Task: estimate the PBEsol result for ScGaN2 (P3m1).
Answer: largest normal-mode wavenumber at the simulation cell's Brillouin-zone center 694.8 1/cm

Task: estimate the SevenNet-l3i5 (machine-learned potential) result for AlIn3P2As2 (Fmm2).
Answer: largest normal-mode wavenumber at the simulation cell's Brillouin-zone center 393.3 1/cm and excess enthalpy over a mechanical mixture of P-4m2 In2PAs and P-4m2 Al2PAs -6.755 meV atom⁻¹

Q: What does PBEsol give for cubic ordered Mg0.25Cd0.75F2 (Pm-3m)?
A: The largest normal-mode wavenumber at the simulation cell's Brillouin-zone center is 424.8 1/cm.

Task: estimate the PET-OMAD-S (machine-learned potential) result for cubic ordered PbSe0.75S0.25 (Pm-3m).
Answer: largest normal-mode wavenumber at the simulation cell's Brillouin-zone center 82.85 1/cm and excess enthalpy over a mechanical mixture of Fm-3m PbS and Fm-3m PbSe 8.087 meV atom⁻¹

Q: What does SevenNet-l3i5 (machine-learned potential) give for orthorhombic Cs2PbSnIBr5 (Pmmm)?
A: The largest normal-mode wavenumber at the simulation cell's Brillouin-zone center is 143.2 1/cm.

Q: What does MACE-MPA-0 (machine-learned potential) give for orthorhombic ordered Sn0.5Si0.5O2 (Immm)?
A: The largest normal-mode wavenumber at the simulation cell's Brillouin-zone center is 860.0 1/cm.

Task: estimate the Stillinger-Weber (force field) result for a two-dimensional (2D) nanosheet of ordered Mo0.75W0.25Te2.
Answer: largest normal-mode wavenumber at the simulation cell's Brillouin-zone center 323.8 1/cm

Q: What does PBE give for B20 CoGe (P213)?
A: The largest normal-mode wavenumber at the simulation cell's Brillouin-zone center is 283.7 1/cm.

Task: estimate the MACE-MPA-0+D3(BJ) (machine-learned potential) result for La2AlGaO6 (R-3).
Answer: largest normal-mode wavenumber at the simulation cell's Brillouin-zone center 712.8 1/cm

Task: estimate the rigid-ion Morse (force field) result for orthorhombic ordered Ba0.25Ca0.25Sr0.5ZrO3 (Imm2).
Answer: largest normal-mode wavenumber at the simulation cell's Brillouin-zone center 961.7 1/cm

Task: estimate the PBE result for cubic diamond (carbon).
Answer: largest normal-mode wavenumber at the simulation cell's Brillouin-zone center 1291 1/cm

Task: estimate the RPBE result for diamond cubic silicon (Fd-3m).
Answer: largest normal-mode wavenumber at the simulation cell's Brillouin-zone center 501.0 1/cm

Task: estimate the PBE+D3(BJ) result for In4As3Sb (I-42m).
Answer: largest normal-mode wavenumber at the simulation cell's Brillouin-zone center 217.4 1/cm

Task: estimate the PET-OMAD-S (machine-learned potential) result for orthorhombic ordered Al0.5In0.25Ga0.25Te (I222).
Answer: largest normal-mode wavenumber at the simulation cell's Brillouin-zone center 299.5 1/cm

Task: estimate the PBEsol result for orthorhombic ordered Al0.25Ga0.75P0.75As0.25 (Amm2).
Answer: largest normal-mode wavenumber at the simulation cell's Brillouin-zone center 423.6 1/cm and excess enthalpy over a mechanical mixture of Amm2 Ga4P3As and Amm2 Al4P3As -1.732 meV atom⁻¹

Task: estimate the vdW-DF-C09 result for InAlTe2 (P-6m2).
Answer: largest normal-mode wavenumber at the simulation cell's Brillouin-zone center 431.9 1/cm